Computed values

We ran r2SCAN+rVV10 on YBiHfO$_5$ (#14) and found that its ρ$_{calc}$ is 8.22 g/cm3.
We ran r²SCAN on NbB (#141) and found that its ρ$_{calc}$ is 7.54 g/cm3, its formation energy ΔE$_{cp}$ relative to the most competing phases is 22 meV atom⁻¹, its cohesive energy is 7.14 eV atom⁻¹ and its N(E$_F$) is 0.27 per eV per atom. Experiment gives NbB (orthorhombic, Cmcm) a density of 7.6 g/cm³ (calculated from the unit cell).
When CaLaGaP (Cmcm) is calculated with SCAN, the ρ$_{calc}$ is 4.31 g/cm3 and the N(E$_F$) is 0.46 per eV per atom.
We ran r²SCAN on BaSO$_4$ (#216) and found that its ρ$_{calc}$ is 4.00 g/cm3, its formation energy ΔE$_{cp}$ relative to the most competing phases is 150 meV atom⁻¹ and its cohesive energy is 5.00 eV atom⁻¹. When BaSO4 (Pnma) is measured, the cohesive energy is 2929 kJ/mol (298 K, standard enthalpy of atomisation). When BaSO4 (orthorhombic, Pnma) is measured, the density is 4.5 g/cm³ (298 K).
When ZnSnSiO$_5$ (#1) is calculated with r2SCAN+rVV10, the ρ$_{calc}$ is 5.44 g/cm3, the formation energy ΔE$_{cp}$ relative to the most competing phases is 54 meV atom⁻¹ and the cohesive energy is 5.28 eV atom⁻¹.
We ran r²SCAN on Cs$_2$NaBi (#63) and found that its ρ$_{calc}$ is 4.07 g/cm3 and its cohesive energy is 1.69 eV atom⁻¹.
We ran r²SCAN on ZrTiCr$_2$Ge$_2$ (#107) and found that its ρ$_{calc}$ is 6.57 g/cm3, its formation energy ΔE$_{cp}$ relative to the most competing phases is 48 meV atom⁻¹, its cohesive energy is 4.69 eV atom⁻¹ and its N(E$_F$) is 0.47 per eV per atom.
We ran r2SCAN+rVV10 on YBiCo₂Se₅ (No. 11) and found that its ρ$_{calc}$ is 5.88 g/cm3, its formation energy ΔE$_{cp}$ relative to the most competing phases is 81 meV atom⁻¹, its cohesive energy is 4.16 eV atom⁻¹ and its N(E$_F$) is 0.09 per eV per atom.
We ran r²SCAN on GaTi$_3$N$_4$ (#166) and found that its ρ$_{calc}$ is 5.88 g/cm3, its formation energy ΔE$_{cp}$ relative to the most competing phases is 174 meV atom⁻¹, its cohesive energy is 5.95 eV atom⁻¹ and its N(E$_F$) is 0.38 per eV per atom.
We ran r2SCAN+rVV10 on CuPtSe2 (C2/m) and found that its ρ$_{calc}$ is 9.07 g/cm3, its formation energy ΔE$_{cp}$ relative to the most competing phases is 130 meV atom⁻¹, its cohesive energy is 4.12 eV atom⁻¹ and its N(E$_F$) is 0.24 per eV per atom.
When La$_2$I$_2$Br (#12) is calculated with r2SCAN+D4, the ρ$_{calc}$ is 5.15 g/cm3 and the formation energy ΔE$_{cp}$ relative to the most competing phases is 80 meV atom⁻¹.
We ran r2SCAN+U+rVV10 on HfSnGeO$_6$ (#150) (spin-restricted) and found that its ρ$_{calc}$ is 7.76 g/cm3.
We ran r²SCAN on CaFe2O4-type NaRu$_2$O$_4$ and found that its ρ$_{calc}$ is 6.46 g/cm3, its formation energy ΔE$_{cp}$ relative to the most competing phases is 6 meV atom⁻¹, its cohesive energy is 4.87 eV atom⁻¹ and its N(E$_F$) is 0.28 per eV per atom.
When HfTaMoSe6 (Pm) is calculated with r2SCAN+rVV10, the ρ$_{calc}$ is 7.55 g/cm3, the formation energy ΔE$_{cp}$ relative to the most competing phases is 68 meV atom⁻¹, the cohesive energy is 5.15 eV atom⁻¹ and the N(E$_F$) is 0.13 per eV per atom.
When La2GeBr2 (P-3m1) is calculated with r2SCAN+D4, the ρ$_{calc}$ is 5.00 g/cm3.
When Sc$_2$VTe$_5$ (#12) is calculated with HSE06+D3, the ρ$_{calc}$ is 6.14 g/cm3.
We ran r²SCAN on CuAlMo$_2$N$_4$ (#166) and found that its ρ$_{calc}$ is 7.02 g/cm3 and its cohesive energy is 5.40 eV atom⁻¹.
When VWNi$_2$ (#11) is calculated with r²SCAN, the ρ$_{calc}$ is 11.71 g/cm3, the formation energy ΔE$_{cp}$ relative to the most competing phases is 57 meV atom⁻¹, the cohesive energy is 5.61 eV atom⁻¹ and the N(E$_F$) is 0.60 per eV per atom.
When CsTlO$_2$ (#43) is calculated with r²SCAN, the ρ$_{calc}$ is 7.11 g/cm3 and the cohesive energy is 3.19 eV atom⁻¹.
When Ga$_2$TaSe$_5$ (#194) is calculated with r2SCAN+rVV10, the ρ$_{calc}$ is 6.68 g/cm3, the formation energy ΔE$_{cp}$ relative to the most competing phases is 137 meV atom⁻¹, the cohesive energy is 4.14 eV atom⁻¹ and the N(E$_F$) is 0.28 per eV per atom.
When CuAl2O4 (P42/mcm) is calculated with r2SCAN+U, the ρ$_{calc}$ is 3.69 g/cm3 and the formation energy ΔE$_{cp}$ relative to the most competing phases is 168 meV atom⁻¹. In the lab, CuAl2O4 (spinel, Fd-3m) shows a density of 4.55 g/cm³ (X-ray density).
We ran r²SCAN on CaMgFeTe$_3$ (#2) and found that its ρ$_{calc}$ is 4.47 g/cm3, its formation energy ΔE$_{cp}$ relative to the most competing phases is 43 meV atom⁻¹, its cohesive energy is 3.54 eV atom⁻¹ and its N(E$_F$) is 0.18 per eV per atom.
We ran r2SCAN+U on Ti$_2$RuO$_5$ (#31) and found that its ρ$_{calc}$ is 5.36 g/cm3, its formation energy ΔE$_{cp}$ relative to the most competing phases is 64 meV atom⁻¹ and its N(E$_F$) is 0.19 per eV per atom.
We ran r2SCAN+U on Mn$_2$AlO$_2$F$_3$ (#62) and found that its ρ$_{calc}$ is 4.01 g/cm3 and its formation energy ΔE$_{cp}$ relative to the most competing phases is 59 meV atom⁻¹.
When MoMn$_3$AlAs$_4$ (#8) is calculated with r2SCAN+rVV10, the ρ$_{calc}$ is 6.08 g/cm3, the formation energy ΔE$_{cp}$ relative to the most competing phases is 80 meV atom⁻¹, the cohesive energy is 3.97 eV atom⁻¹ and the N(E$_F$) is 0.36 per eV per atom.
We ran r²SCAN on ScTa$_3$Fe$_6$Co$_2$ (#156) and found that its ρ$_{calc}$ is 10.59 g/cm3, its cohesive energy is 5.55 eV atom⁻¹ and its N(E$_F$) is 0.877 per eV per atom.
We ran r²SCAN on CaNi$_4$Ga$_2$ (#136) and found that its ρ$_{calc}$ is 7.01 g/cm3, its formation energy ΔE$_{cp}$ relative to the most competing phases is 54 meV atom⁻¹, its cohesive energy is 4.10 eV atom⁻¹ and its N(E$_F$) is 0.58 per eV per atom.
When Hf$_4$Mo$_3$Mn$_5$ (#187) is calculated with PBEsol, the ρ$_{calc}$ is 11.68 g/cm3 and the N(E$_F$) is 1.00 per eV per atom.
When Cu3NiO6 (Ibca) is calculated with r2SCAN+U, the ρ$_{calc}$ is 5.91 g/cm3, the formation energy ΔE$_{cp}$ relative to the most competing phases is 84 meV atom⁻¹ and the N(E$_F$) is 0.32 per eV per atom.
When Y$_4$As$_2$Se$_3$ (#71) is calculated with r2SCAN+rVV10, the ρ$_{calc}$ is 5.13 g/cm3, the formation energy ΔE$_{cp}$ relative to the most competing phases is 21 meV atom⁻¹ and the cohesive energy is 5.52 eV atom⁻¹.
When MoCu$_6$ (#2) is calculated with r²SCAN, the ρ$_{calc}$ is 9.33 g/cm3, the formation energy ΔE$_{cp}$ relative to the most competing phases is 49 meV atom⁻¹, the cohesive energy is 4.09 eV atom⁻¹ and the N(E$_F$) is 0.34 per eV per atom.
We ran r2SCAN+U on Tl$_2$NiGeO$_5$ (#1) and found that its ρ$_{calc}$ is 7.81 g/cm3 and its formation energy ΔE$_{cp}$ relative to the most competing phases is 84 meV atom⁻¹.